Compound; Space group; System; Theory; Remark; Conduction band minimum below the vacuum level [eV]; experimental value
Hf1 S1 Se1; P-3m1; two-dimensional (2D) nanosheet, thickness 1 layer; LDA; -; 5.28; -
molybdenum(IV) sulfide; -; two-dimensional (2D) nanosheet, +1.5% in-plane biaxial strain; LDA; -; 4.57; -
wurtzite cuprous chloride; P63mc; (11-20) slab, d_slab = 7.5 Å; PBE+D3(BJ); -; 3.91; -
Ca1 F4 Zn1; Cmmm; (010) slab, d_slab = 10.6 Å; vdW-DF-cx; -; 3.02; -
ScInN2; P3m1; (11-20) surface, 5.3 Å film; GGA-PBE; -; 3.48; -
monoclinic hafnium dioxide; -; (001) slab, d_slab = 5.2 Å; GGA-PBE; doubtful: the cells may differ in a second way, such as a distortion that only some of them made, so their differences needn't come from the stated change; 2.72; HfO2 (phase not stated): electron affinity 2.7 eV
wurtzite gallium(III) phosphide; -; (10-10) slab, d_slab = 6.6 Å; r²SCAN+D3(BJ); -; 3.80; GaP (cubic, F-43m): electron affinity 3.8 eV
Bi1 Sb1 Te3; C2/m; two-dimensional (2D) nanosheet, thickness 1 layer; PBE+D3(BJ); -; 4.21; -
cubic cesium hexaiodozirconate; -; (111) slab, d_slab = 13.3 Å; TPSS; -; 3.69; -
sodium tetrathiophosphate; -; slab model of the (001) surface, ~14 Å thick, indexed on the ordered crystal's axes, outermost S replaced by O; GGA-PBE; -; 2.52; -
Cd4HgS5; I-4m2; (100) surface, 6.3 Å film; GGA-PBE; -; 4.34; -
α-cadmium(II) sulfate; -; (100) slab, d_slab = 6.6 Å; HSE; -; 4.18; -
Ga1 In1 Se2; R3m; two-dimensional (2D) nanosheet, 3 monolayers; r²SCAN+D4; doubtful; 4.81; -
Bi3SbSe3Te3; -; sheet; GGA-PBE; -; 4.85; -
In1 N4 Sc3; I4/mmm; (100) slab, d_slab = 6.8 Å; HSE03; -; 2.30; -
SrCaTi2O6; I-42m; (100) surface, 8.2 Å film; r²SCAN; -; 3.54; -
gallium(III) arsenide; -; (110) slab, d_slab = 8.0 Å; HSE; -; 3.69; electron affinity 4.07 eV (single crystal, (110) face, photoelectric threshold minus gap)
Mg1 O2 Sn1; P21/m; (010) slab, d_slab = 7.1 Å; HSE06@PBE; -; 2.59; -
galena (lead sulphide); Fm-3m; (001) slab, d_slab = 9.0 Å; GGA-PBEsol; -; 3.64; PbS (Fm-3m): electron affinity 4.6 eV (300 K)
monoclinic GaAlO3; C2/m; (100) slab, d_slab = 11.7 Å; GGA-PBE; -; 3.60; -
beta-HgS; F-43m; (110) surface, 12.5 Å film; WC; -; 4.68; -
Ge1 O4 Sn1; Cmmm; (100) slab, d_slab = 13.1 Å; PBE0@PBE; -; 6.84; -
Mg1 O2 Zn1; R-3m; (10-10) slab, d_slab = 3.5 Å; GGA-PBEsol; -; 4.03; -
tetragonal rutile stannic oxide; -; (100) slab, d_slab = 9.7 Å; GGA-PBE; -; 6.51; SnO2 (P42/mnm): electron affinity 4.8 eV